DFT results

crystalline Ti3VN4 on amorphous HfO2 with 2 O/nm² between them by r2SCAN (remark: a learned potential made the glass; this method failed its lab check) -> gate electrode EWF 4.450 eV
Hf<sub>3</sub>Nb/amorphous SiO<sub>2</sub> stack by r2SCAN (remark: a learned potential made the glass) -> gate electrode EWF 3.743 eV, electrode work function (WF) after interface cleavage 3.518 eV, unrelaxed work of separation 2.900 J m-2